* amorphous form of InGaZnO4, O atom (bonded to 1 In, 1 Ga and 1 Zn; 2.80 Å from the defect) at an O vacancy holding two H (charge 0; as two H on metals; the missing O was bonded to 2 In, 1 Ga and 1 Zn; nearest metals In at 2.1 Å, Zn at 2.2 Å, Ga at 2.3 Å, In at 2.6 Å and Zn at 3.0 Å): HSE06 on r2SCAN geometries (remark: such values missed their lab check; a learned potential made the glass) oxygen-17 quadrupolar coupling C_Q 5.02 MHz